Computed values

r²SCAN+rVV10 run on Cl-substituted rutile GeO₂(110) (initially bare, 0.9 O/nm² replaced, 2 Cl per O), 1.07 nm² supercell (remark: sensitive to the slab's thickness) finished: mean QTAIM (Bader) atomic charge in the starting surface, surface Ge subsequently bonded to 1 added Cl = 2.54 e, post-modification mean Bader charge of surface Ge bound to 1 added Cl = 2.48 e, average initial length of the Ge–O back bonds left unbroken by the modification, for surface Ge atoms that bond to 1 added Cl = 1.907 Å, average backbond length to O after the modification for surface Ge bound to 1 of the added Cl (intact backbonds only) = 1.907 Å
r²SCAN+rVV10 run on bare Ru(10-10) following bromine adsorption, 2.2 × 10¹⁴ cm⁻² Br added, 0.92 nm² supercell (remark: its electronic state is in doubt; r2SCAN+rVV10's magnetism here may be an artefact) finished: mean QTAIM (Bader) atomic charge in the starting surface, surface Ru subsequently bonded to 1 added Br = -0.04 e, post-modification mean Bader charge of surface Ru bound to 1 added Br = 0.08 e, pre-modification average Ru–Ru back-bond distance (bonds that remain unbroken) at surface Ru sites that bind 1 added Br = 2.627 Å, mean d(Ru–Ru) of intact back bonds, post-modification, surface Ru with 1 added Br = 2.643 Å
r²SCAN+rVV10 run on W(110), with half a layer of O in threefold hollows (2×1), after adsorbing 14.2 Cl per nm², 1.13 nm² cell (remark: a rebuilt layer, which a real surface needn't reach) finished: mean QTAIM (Bader) atomic charge in the starting surface, surface W subsequently bonded to 1 added Cl = 0.46 e, post-modification mean Bader charge of surface W bound to 1 added Cl = 0.71 e, initial average length of the back bonds to oxygen and tungsten left intact by the modification, for surface tungsten that binds 1 of the introduced chlorine atoms = 2.613 Å, average length of intact back bonds to O and W after modification, for surface W bonded to 1 added Cl = 2.631 Å
r²SCAN+rVV10 run on rearranged form of fluorinated α-Al2O3(1-102), with terminal F and bridging F, after adsorbing 6.6 HF per nm², 1.22 nm² supercell (remark: a rebuilt layer, which a real surface needn't reach) finished: mean QTAIM (Bader) atomic charge in the starting surface, surface F subsequently bonded to 1 added H = -0.89 e, post-modification mean Bader charge of surface F bound to 1 added H = -0.83 e, average initial length of the F–Al back bonds left unbroken by the modification, for surface F atoms that bond to 1 added H = 1.871 Å, average backbond length to Al after the modification for surface F bound to 1 of the added H (intact backbonds only) = 1.761 Å
r²SCAN+rVV10 run on GaAs(110) slab with 8.9 HCl per nm² adsorbed on its originally bare surface, 1.35 nm² supercell (remark: a rebuilt layer, which a real surface needn't reach) finished: average Bader charge before modification on lifted surface As bonded to 3 added H = -0.63 e, mean Bader charge of lifted surface As bonded to 3 H from the added atoms, after modification = 0.77 e
r²SCAN+rVV10 run on initially bare Si(100), with buckled dimers (p(2×2)), after adsorbing 5.1 HCl per nm², 1.18 nm² cell (remark: a rebuilt layer, which a real surface needn't reach) finished: average Bader charge before modification on lifted surface Si bonded to 3 added Cl = -0.36 e, mean Bader charge of lifted surface Si bonded to 3 Cl from the added atoms, after modification = 1.90 e
r²SCAN+rVV10 run on initially clean, unterminated 4H-SiC(11-20) after adsorbing 14.9 nm⁻² of O, 1.07 nm² supercell (remark: a lower structure may exist; a rebuilt layer, which a real surface needn't reach) finished: average Bader charge before modification on lifted surface Si bonded to 3 added O = 2.76 e, mean Bader charge of lifted surface Si bonded to 3 O from the added atoms, after modification = 3.23 e, d_avg of uncleaved silicon–carbon back bonds before the surface is modified (surface Si subsequently raised and coordinated by 3 added O) = 1.772 Å, mean intact Si–C back-bond length after modification for a raised surface Si atom bound to 3 added O = 1.840 Å
r²SCAN+rVV10 run on initially bare Cu₂O(111) after substitution of 0.8 O per nm², each by 2 Cl, 1.24 nm² supercell (remark: a rebuilt layer, which a real surface needn't reach; its electronic state is in doubt) finished: mean QTAIM (Bader) atomic charge in the starting surface, surface Cu subsequently bonded to 1 added Cl = 0.32 e, post-modification mean Bader charge of surface Cu bound to 1 added Cl = 0.58 e, mean length of the intact back bonds to Cu, O before the modification (surface Cu bonded to 1 Cl of the added atoms) = 2.348 Å, mean length of the intact back bonds to Cu, O after the modification (surface Cu bonded to 1 Cl of the added atoms) = 2.468 Å
r²SCAN+rVV10 run on initially bare m-WO₃(001) at an oxygen replacement density of 2.8 nm⁻², with 2 Cl taking the place of each O, 1.08 nm² supercell finished: mean QTAIM (Bader) atomic charge in the starting surface, surface W subsequently bonded to 1 added Cl = 3.12 e, post-modification mean Bader charge of surface W bound to 1 added Cl = 3.08 e, average initial length of the W–O back bonds left unbroken by the modification, for surface W atoms that bond to 1 added Cl = 1.929 Å, average backbond length to O after the modification for surface W bound to 1 of the added Cl (intact backbonds only) = 1.911 Å
r²SCAN+rVV10 run on initially bare tetragonal SrTiO3(001), TiO2-ended, after adsorbing 9.9 HF per nm², 1.21 nm² cell (remark: a rebuilt layer, which a real surface needn't reach) finished: mean QTAIM (Bader) atomic charge in the starting surface, surface Sr subsequently bonded to 1 added F = 1.62 e, post-modification mean Bader charge of surface Sr bound to 1 added F = 1.63 e, average initial length of the Sr–O back bonds left unbroken by the modification, for surface Sr atoms that bond to 1 added F = 2.699 Å, average backbond length to O after the modification for surface Sr bound to 1 of the added F (intact backbonds only) = 2.707 Å
r²SCAN+rVV10 run on initially bare Ta(110), after adsorbing 9.8 O per nm², 0.92 nm² cell finished: mean QTAIM (Bader) atomic charge in the starting surface, surface Ta subsequently bonded to 2 added O = -0.12 e, post-modification mean Bader charge of surface Ta bound to 2 added O = 0.77 e, pre-modification average Ta–Ta back-bond distance (bonds that remain unbroken) at surface Ta sites that bind 2 added O = 2.825 Å, mean d(Ta–Ta) of intact back bonds, post-modification, surface Ta with 2 added O = 2.862 Å
r²SCAN+rVV10 run on CoSi₂(111) with Si–Co–Si trilayer termination and 0.9 Br atoms nm⁻² adsorbed on the initially clean surface, 1.10 nm² supercell finished: mean QTAIM (Bader) atomic charge in the starting surface, surface Si subsequently bonded to 1 added Br = 0.41 e, post-modification mean Bader charge of surface Si bound to 1 added Br = 0.78 e, average initial length of the Si–Co back bonds left unbroken by the modification, for surface Si atoms that bond to 1 added Br = 2.264 Å, average backbond length to Co after the modification for surface Si bound to 1 of the added Br (intact backbonds only) = 2.259 Å
r²SCAN+rVV10 run on H-terminated diamond(100)-(2×1), one H per dimer atom, at an adsorbed HCl density of 4.0 per nm², 1.01 nm² supercell (remark: a rebuilt layer, which a real surface needn't reach) finished: mean QTAIM (Bader) atomic charge in the starting surface, surface C subsequently bonded to 1 added H = 0.01 e, post-modification mean Bader charge of surface C bound to 1 added H = 0.03 e, pre-modification average C–C back-bond distance (bonds that remain unbroken) at surface C sites that bind 1 added H = 1.538 Å, mean d(C–C) of intact back bonds, post-modification, surface C with 1 added H = 1.529 Å
r²SCAN+rVV10 run on bare Rh(111) following bromine adsorption, 16.1 × 10¹⁴ cm⁻² Br added, 0.75 nm² supercell (remark: a rebuilt layer, which a real surface needn't reach; r2SCAN+rVV10's magnetism here may be an artefact) finished: mean QTAIM (Bader) atomic charge in the starting surface, surface Rh subsequently bonded to 1 added Br = -0.05 e, post-modification mean Bader charge of surface Rh bound to 1 added Br = 0.11 e, pre-modification average Rh–Rh back-bond distance (bonds that remain unbroken) at surface Rh sites that bind 1 added Br = 2.667 Å, mean d(Rh–Rh) of intact back bonds, post-modification, surface Rh with 1 added Br = 2.664 Å
r²SCAN+rVV10 run on initially bare GaN(10-10), after replacing 6.1 N per nm² by 3 F each, 0.99 nm² cell (remark: a rebuilt layer, which a real surface needn't reach) finished: mean QTAIM (Bader) atomic charge in the starting surface, surface Ga subsequently bonded to 1 added F = 1.63 e, post-modification mean Bader charge of surface Ga bound to 1 added F = 1.75 e, average initial length of the Ga–N back bonds left unbroken by the modification, for surface Ga atoms that bond to 1 added F = 1.920 Å, average backbond length to N after the modification for surface Ga bound to 1 of the added F (intact backbonds only) = 1.911 Å
r²SCAN+rVV10 run on reconstructed amorphous Si₃N₄ containing F and NH, after uptake of 6.9 HF per nm², 1.16 nm² supercell (remark: a rebuilt layer, which a real surface needn't reach; one patch of a glass that a learned potential made) finished: average Bader charge before modification on lifted surface Si bonded to 2 added F = 3.24 e, mean Bader charge of lifted surface Si bonded to 2 F from the added atoms, after modification = 3.35 e, d_avg of uncleaved silicon–nitrogen back bonds before the surface is modified (surface Si subsequently raised and coordinated by 2 added F) = 1.745 Å, mean intact Si–N back-bond length after modification for a raised surface Si atom bound to 2 added F = 1.685 Å
r²SCAN+rVV10 run on initially bare anatase TiO2(001), after replacing 7.0 O per nm² by 2 Br each, 1.28 nm² cell (remark: a rebuilt layer, which a real surface needn't reach; the starting surface has a lower form) finished: average Bader charge before modification on lifted surface Ti bonded to 6 added Br = 2.29 e, mean Bader charge of lifted surface Ti bonded to 6 Br from the added atoms, after modification = 1.91 e
r²SCAN+rVV10 run on reconstructed α-cristobalite SiO₂(101) with NH₂, after replacing 2.5 NH₂ per nm² by F, 1.63 nm² supercell (remark: the surface is metastable, as it has a lower form) finished: mean QTAIM (Bader) atomic charge in the starting surface, surface Si subsequently bonded to 1 added F = 3.33 e, post-modification mean Bader charge of surface Si bound to 1 added F = 3.37 e, average initial length of the Si–O back bonds left unbroken by the modification, for surface Si atoms that bond to 1 added F = 1.622 Å, average backbond length to O after the modification for surface Si bound to 1 of the added F (intact backbonds only) = 1.608 Å
r²SCAN+rVV10 run on (111) surface of cubic bixbyite In₂O₃, initially clean, following adsorption of 5.1 HBr nm⁻², 1.78 nm² supercell (remark: a rebuilt layer, which a real surface needn't reach) finished: average Bader charge before modification on lifted surface In bonded to 2 added Br = 1.91 e, mean Bader charge of lifted surface In bonded to 2 Br from the added atoms, after modification = 1.76 e, d_avg of uncleaved indium–oxygen back bonds before the surface is modified (surface In subsequently raised and coordinated by 2 added Br) = 2.146 Å, mean intact In–O back-bond length after modification for a raised surface In atom bound to 2 added Br = 2.162 Å
r²SCAN+rVV10 run on bare Ir(100) following iodine adsorption, 13.6 × 10¹⁴ cm⁻² I added, 1.18 nm² supercell (remark: a rebuilt layer, which a real surface needn't reach) finished: average Bader charge before modification on lifted surface Ir bonded to 5 added I = -0.06 e, mean Bader charge of lifted surface Ir bonded to 5 I from the added atoms, after modification = 0.11 e
r²SCAN+rVV10 run on initially bare ZrN(100), after replacing 7.2 N per nm² by 2 O each, 0.84 nm² cell (remark: a rebuilt layer, which a real surface needn't reach) finished: average Bader charge before modification on lifted surface Zr bonded to 3 added O = 2.00 e, mean Bader charge of lifted surface Zr bonded to 3 O from the added atoms, after modification = 2.33 e
r²SCAN+rVV10 run on (111) surface of cubic bixbyite Y₂O₃, initially clean, following adsorption of 9.3 HBr nm⁻², 1.94 nm² supercell (remark: a rebuilt layer, which a real surface needn't reach) finished: mean QTAIM (Bader) atomic charge in the starting surface, surface O subsequently bonded to 1 added H = -1.45 e, post-modification mean Bader charge of surface O bound to 1 added H = -1.37 e, average initial length of the O–Y back bonds left unbroken by the modification, for surface O atoms that bond to 1 added H = 2.229 Å, average backbond length to Y after the modification for surface O bound to 1 of the added H (intact backbonds only) = 2.383 Å